Calculated properties

Crystal	Space group	System	experimental value	Method	Remark	Specific surface energy [J/m^2]
BaCu2S2	I4/mmm, tetragonal	(100) surface plane, 3.9 Å slab	-	PBEsol	-	0.6
B2AsSb	R3m, rhombohedral	(11-20) surface plane, 8.9 Å slab	-	WC	-	1.4
Co2GaAs	P21	(001) surface, 14.2 Å film	-	PBEsol	doubtful: it includes the strain energy of another functional's geometry	1.4
TaVO5	P21/m, monoclinic	(010) surface plane, 7.4 Å slab	-	r2SCAN	-	0.6
In3Sn	Cm, monoclinic	(010) surface plane, 11.0 Å slab	-	PBEsol	-	0.3
scheelite SrWO4	I41/a	(001) surface, 5.9 Å film	-	PET-MAD-S 1.6 (machine-learned potential)	-	0.5
Cd2SeTe	R3m, rhombohedral	(11-20) surface plane, 6.8 Å slab	-	optB88-vdW	doubtful: it includes the strain energy of another functional's geometry	0.4
GaAl4Sb5	Imm2	(010) surface, 10.9 Å film	-	LAK	doubtful: it includes the strain energy of another functional's geometry	0.7
Al2PAs	R3m, rhombohedral	(11-20) surface plane, 9.9 Å slab	-	PBEsol	-	0.9
Fe	Fm-3m, cubic	(001) surface plane, 3.4 Å slab	Fe (phase not stated): mean surface energy = 2.1 J/m² (generally measured just below melting point)	PBEsol	doubtful	2.8
AuInTe2	P3m1, trigonal	(11-20) surface plane, 6.9 Å slab	-	LDA	doubtful: it includes the strain energy of another functional's geometry	0.3
baddeleyite (ZrO2)	-	(010) surface plane, 7.8 Å slab	ZrO2 (monoclinic, P21/c): mean surface energy = 2.9 J/m² (surface enthalpy, hydrated surface, averaged over facets, calorimetry on nanoparticles)	rigid-ion Morse (force field)	-	3.8
Pb2SSe	R-3m, rhombohedral	(11-20) surface plane, 4.2 Å slab	-	LAK	doubtful: it includes the strain energy of another functional's geometry	0.2
TiMo3CN	Imm2, orthorhombic	(010) surface plane, 4.2 Å slab	-	PBE	doubtful: it includes the strain energy of another functional's geometry	1.9
NbMoN2	P3m1, trigonal	(11-20) surface plane, 4.4 Å slab	-	r2SCAN	-	2.7
HfMoN2	P-6m2, hexagonal	(11-20) surface plane, 6.0 Å slab	-	PBEsol	-	1.9
YScN2	P4/mmm, tetragonal	(110) surface plane, 11.8 Å slab	-	PET-MAD-S 1.6 (machine-learned potential)	-	1.1
Cs2NiO2	I4/mmm, tetragonal	(110) surface plane, 12.3 Å slab	-	MACE-MPA-0 (machine-learned potential)	-	0.1
RuPt4	Immm, orthorhombic	(001) surface plane, 13.8 Å slab	-	PBE	doubtful: it includes the strain energy of another functional's geometry	1.8
MnP-type PtGe	-	(100) surface plane, 8.7 Å slab	-	PBEsol	doubtful: it includes the strain energy of another functional's geometry	1.6
AgAl	P-6m2, hexagonal	(11-20) surface plane, 8.9 Å slab	-	PET-OMat-S (machine-learned potential)	-	0.8
NaSi2	P4132, cubic	(001) surface plane, 6.4 Å slab	-	rSCAN	doubtful: it includes the strain energy of another functional's geometry	0.6
γ-CuBr	-	(110) surface plane, 8.1 Å slab	-	CHGNet 0.3.0 (machine-learned potential)	doubtful: this method may have relaxed the cell to another structure than the given one	0.0
rocksalt PbSe	Fm-3m, cubic	(110) surface plane, 13.1 Å slab	-	r2SCAN	doubtful: it includes the strain energy of another functional's geometry	0.3